DFT results

Within r2SCAN+rVV10, the reaction Hf-O + HCl → Hf-Cl + H-O of one molecule with one Hf-O bond in amorphous HfO2 (at one 2.12 Å bond picked as typical, with the attacked Hf bonded to 7 O, and the leaving O to 4 Hf at angles of 97°, 103° and 104° to the bond, in the product) (remark: a learned potential made the glass; other bonds change too; the molecule falls apart with no barrier; the attacked bond doesn't fully break) is found to have an interatomic distance from the attacked Hf center to the leaving-group O of 2.30 Å, a distance from the molecule-derived Cl to the attacked Hf site of 2.49 Å, a d(Cl_molecule–H_transferred) of 3.00 Å and a leaving O–transferred H separation of 1.03 Å.
the reaction AlH2(N(CH3)3)* → AlH(N(CH3)3)* + H* on Al-terminated γ-TiAl(110) was studied in rev-vdW-DF2 (remark: this method puts whole depositions too far uphill), where its energy of reaction with all species adsorbed separately equals -0.25 eV.
Within r2SCAN on HSE06 geometries, F on a lattice site in diamond (C) (charge +2, spin 1/2, about C3v symmetry, nucleus: C with 1 F at 1.46 Å and 3 C at 1.51 Å, 2.93 Å from the atom with the most spin) is found to have a net spin within the atom's Voronoi cell of 0.045 electrons.
Within DFT-r2SCAN, the Σ3 ATGB with boundary planes (441) and (225) and tilt axis [1-10] in cubic rock-salt TiN (remark: not checked against measurements) is found to have a work of decohesion to relaxed, pristine free surfaces of 4.36 J/m^2 and a perfect-crystal cleavage energy for the planes of the boundary of 5.84 J/m^2.
Within scalar-relativistic Hartree-Fock, an isolated neutral Ne–Tc atom pair (lowest electronic state found, relative to the separate atoms) (remark: not checked against measurements) is found to have a pair potential V(r) at r = 1.8 Å of 3.332 eV, a pair potential V(r) at r = 2 Å of 1.778 eV, a pair potential V(r) at r = 2.2 Å of 1.054 eV, a pair potential V(r) at r = 2.4 Å of 0.669 eV, a pair potential V(r) at r = 2.6 Å of 0.438 eV and a pair potential V(r) at r = 2.8 Å of 0.288 eV.
the reaction Ni(dmap)* → Ni(CH3N(CH2)CH2CH(CH3)O)* + H* on Ni(111) (dmap: 1-dimethylamino-2-propoxide) was studied in harmonic transition-state theory on optB88-vdW//rev-vdW-DF2 (remark: the same calculation in rev-vdW-DF2 missed its lab check on barriers), where its log10 of the forward rate constant in s⁻¹ at 200 °C equals 0.5, its log10 of the forward rate constant in s⁻¹ at 300 °C equals 2.6, its log10 of the forward rate constant in s⁻¹ at 400 °C equals 4.1 and its log10(k$_{rev}$/s⁻¹) at 300 °C, per site at unit coverages equals 3.0.
Interstitial O in beta-Ga$_2$O$_3$ (in its lowest form at each charge) was studied in DFT-HSE06 (remark: the supercell may bias an open shell's anisotropy; not checked against measurements), where its thermodynamic transition level ε(+1/0) relative to the valence band maximum at a hydrostatic volumetric strain of -1.5% equals 1.452 eV, its thermodynamic transition level ε(+1/0) relative to the valence band maximum at a hydrostatic volumetric strain of +1.5% equals 1.476 eV, its defect level E(+1/0) − E$_v$, (001) biaxial strain of -2% equals 1.443 eV, its defect level E(+1/0) − E$_v$, (001) biaxial strain of +2% equals 1.357 eV, its ε(+1/0) − E$_{VBM}$ under [100] uniaxial stress at -1% strain equals 1.439 eV and its ε(+1/0) − E$_{VBM}$ under [100] uniaxial stress at +1% strain equals 1.485 eV.
Within ωB97M-V//r2SCAN+rVV10, the reaction O-H* + Mo(C6H6)2 → O-Mo(C6H6)(C6H6·H)* on amorphous SiO2 with 4.1 OH per nm² (1.45 nm² cell) (remark: r2SCAN+rVV10 missed its lab check on barriers; a lower path may exist; one patch of a glass that a learned potential made; the slab has a lower form) is found to have an activation energy from the adsorbed state of 1.22 eV.
Ta on Si's site in 4H-SiC (P63mc) (4H polytype, quasi-cubic (k) Si site, charge +1, no free-carrier scattering, averaged over directions) was studied in r2SCAN + T-matrix and Boltzmann transport (remark: this method missed its lab check on dopants that give free carriers; the defect's scattering is probably a little low; rough, as it's largely extrapolated to long waves), where its 300 K lattice thermal conductivity at a defect density of 1E21 cm-3 equals 39.2 W/m-K.
Within rev-vdW-DF2, COOH adsorbed on Mo(110) precovered with 7.1 F per nm² (1.12 nm² cell) (remark: this method missed its lab check on clean surfaces) is found to have a formation energy referenced to gas-phase H$_2$O, CH$_4$ and H$_2$ of 0.87 eV and a change in E$_{ads}$ with respect to the pristine surface (positive = less strongly bound) of 0.31 eV.
Within r2SCAN+rVV10, one Zr atom on suspended graphene with a H-saturated double vacancy, each of its 4 edge atoms bearing one H (remark: this method missed its lab check) is found to have a penetration transition-state energy vs. free atom of -1.97 eV, a saddle-point energy for Zr permeation through the sheet, relative to bulk Zr of 3.99 eV and an energy at the through-sheet saddle point with respect to an adatom on the defect-free sheet of -0.10 eV.
gaseous GeH(GeH3) (name: (germyl)hydridogermanium) was studied in ωB97M-V//ωB97X-D3(BJ), where its Ge 4p character of the excess-electron orbital in the relaxed anion equals 94 %, its H 1s character of the excess-electron orbital in the relaxed anion equals 5 % and its r$_{rms}$ of the extra electron's orbital in the relaxed anion equals 2.0 Å.